First-principles data

Compound, Space group, Case, Functional, Remark, Substitutional energy [eV]
A15 AuNb3, -, "Mo_Au, 1 in 8", HSE06, -, -0.56
AlB2-type yttrium diboride, -, "Al_B, 1 in 16", vdW-DF3-opt1, doubtful: it includes the strain energy of another functional's geometry, 1.74
ordered Sn0.5Ge0.4375Si0.0625, P1, "P_Ge (site 6 of 7), 1 in 14", r2SCAN, -, 0.47
Bi3Mg4Cs, P4/mmm, "In_Mg, 1 in 16", AM05, doubtful: it includes the strain energy of another functional's geometry, 0.78
AgCr2S4, I4_1/amd, "Hg_Ag, 1 in 4", LDA, doubtful: it includes the strain energy of another functional's geometry, -0.08
Zn3Cu2Sc3, P-62m, "Hg_Zn, 1 in 9", OFR2, doubtful: it includes the strain energy of another functional's geometry, -0.17
eulytine (bismuth orthosilicate), -, "Mo_Si, 1 in 6", HSE06, doubtful: it includes the strain energy of another functional's geometry, 5.07
Ga2PdPtTi2, P-6m2, "Al_Ga (next to 3 Pd, 2 Pt and 6 Ti), 1 in 12", PBEsol, -, -0.11
Cu2Au4Ba3, C2/m, "Li_Cu, 1 in 6", PBEsol, -, -0.37
RuAl2, I4/mmm, "Pb substituting for Ru, 1 in 16", PET-OMAD-S (machine-learned potential), -, 5.52
AgCs4I3, Cmmm, "Te_I (site 2 of 2), 1 in 12", WC, doubtful: it includes the strain energy of another functional's geometry, 2.98
Sn5BiSb4, Fmmm, "In substituting for Sn (next to 1 Bi and 5 Sb), 1 in 15", r²SCAN+SOC, doubtful: it includes the strain energy of another functional's geometry, -0.23
PdPtHf4, P4/mmm, "Zn_Pt, 1 in 4", r2SCAN, -, 1.88
HfPt3Se6Te2, P3m1, "Bi substituting for Se (site 2 of 6), 1 in 18", rVV10, -, 0.47
SnSr2O2S2, C2/m, "Br_S, 1 in 8", HSE06, doubtful: it includes the strain energy of another functional's geometry, 1.07
rock salt indium(III) nitride, Fm-3m, "Br_N, 1 in 16", PET-MAD-S 1.6 (machine-learned potential), -, 2.26
Hg5O4Br2, Ibam, "Al substituting for Hg (site 1 of 3), 1 in 20", r2SCAN, doubtful: two programs disagree under PBEsol, -5.58
RhCaGe3, I4mm, "Zr_Ca, 1 in 5", PBEsol, -, 0.87
A15 PtCr3, -, "Sn_Pt, 1 in 8", LDA, doubtful: it includes the strain energy of another functional's geometry, 0.94
ZrI2Cl, Amm2, "Br_I (site 2 of 3), 1 in 16", r²SCAN+SOC, doubtful: it includes the strain energy of another functional's geometry, -0.60
ordered PbSe0.25Te0.75, Pmmm, "Bi_Pb (site 2 of 3), 1 in 16", MACE-MPA-0 (machine-learned potential), -, 0.49
D022 tantalum trialuminide, I4/mmm, "Pb_Ta, 1 in 9", r2SCAN, -, 4.83
Cd3Mg3S5Se, Pm, "Al_Mg (site 3 of 3), 1 in 6", r²SCAN+rVV10, -, 2.37
CaWO4, I41/a, "Sc substituting for Ca, 1 in 8", r²SCAN+rVV10, -, 1.02